Simulation summary

## (001) tetragonal Cu₃VTe₄ surface in #120
DFT-r2SCAN results
E_surf: 0.06 J/m²

## La2AlI3 in P-3m1
DFT-r2SCAN results
density: 4.91 g/cm³
signed distance to the hull of all other phases (positive above): 35 meV per atom
cohesive energy E_c: 3.91 eV atom⁻¹
N(E_F): 0.56 per eV per atom

## orthorhombic RbPrZnS₃ in #63
r2SCAN+rVV10 results
incompressibility: 30 GPa

## trigonal Ca₂Tc₆Zn₇ in #157, spin-orbit: if heavy
r2SCAN with the coupling to phonons results
Sommerfeld coefficient γ (r2SCAN, SOC-corrected where applicable): 23.80 mJ/(mol K²)

## Pt2HfO6 in Pnnm, temperature: 300
DFT-r2SCAN results
r2SCAN Boltzmann-transport lattice thermal conductivity κ_l along the best-conducting direction at 300 K: 48.41 W/(m K)
direction-averaged phonon thermal conductivity of the isotopically pure crystal at 300 K from the Boltzmann transport equation with r2SCAN: 30.23 W/(m K)
Γ_4ph/Γ_total of heat-carrying phonons at 300 K (r2SCAN, BTE): 3.2 %
phonon MFP at 50% of cumulative κ_L at 300 K from the Boltzmann transport equation with r2SCAN: 108.5 nm
lattice contribution to the thermal conductivity along a at 300 K (Boltzmann transport, r2SCAN functional): 18.67 W/(m K)
phonon thermal conductivity along b at 300 K from r²SCAN Boltzmann transport calculations: 22.96 W/(m K)

## shandite-type Co₃InSnS₂, temperature: 300
DFT-HSE06 results
κ_L along the highest-κ_L direction (BTE, HSE06, 300 K): 9.00 W/(m K)
average lattice thermal conductivity without isotope scattering at 300 K from the Boltzmann transport equation using HSE06: 7.61 W/(m K)
four-phonon scattering fraction for heat-carrying phonons at 300 K (BTE, HSE06): 9.9 %
Λ at κ_cum/κ_L = 0.5 (HSE06 phonon BTE, 300 K): 20.1 nm
lattice contribution to the a-axis thermal conductivity at 300 K (HSE06 + BTE): 9.00 W/(m K)
lattice thermal conductivity along the b axis at 300 K from the Boltzmann transport equation with HSE06: 9.00 W/(m K)

## monoclinic CuTiF₆ in #13
derived from displacements and Berry phases for the dielectric response (r2SCAN+U+rVV10) results
frequency of the softest polar mode: 84 cm^-1

## monoclinic NaBi₃Se₅ in #12
r2SCAN+rVV10 results
density: 6.85 g/cm³
signed distance to the hull of all other phases (positive above): 15 meV per atom
cohesive energy E_c: 3.09 eV atom⁻¹

## Ag3HgVO4 in P1
HSE06 with spin-orbit coupling where it matters, at 300 K results
hole density-of-states effective mass (HSE06): 1.03 m₀

## tetragonal ThS₂ in #129
vdW-DF3-opt2 results
magnetic moment: 0.00 μ_B/atom

## (213) tetragonal Ta₈MoGa₂Sn surface in #131
DFT-r2SCAN results
E_surf: 2.13 J/m²

## trigonal MgCd₂Sb₂ in #164
DFT-r2SCAN results
shear modulus: 16 GPa
Young's modulus: 42 GPa

## monoclinic KMgAlP₂ in #10
DFT-HSE06 results
theoretical smallest direct band-gap energy E_g,dir: 2.15 eV
density: 2.17 g/cm³
signed distance to the hull of all other phases (positive above): 10 meV per atom

## Sn17Te7S24Cl20 in P1
DFT-HSE06 results
theoretical smallest direct band-gap energy E_g,dir: 0.38 eV

## monoclinic Pb₂WO₅ in #12, temperature: 900, bands: hse06, carriers: electrons, doping: 19
phonons at Γ and the response to a field (r2SCAN+U) results
zero-frequency dielectric constant ε(0) given to AMSET: 18.1
ħω_po: 28 meV

## Rb4La2BiSbF16 in P1, (10-1) surface
DFT-PBEsol results
E_surf: 0.37 J/m²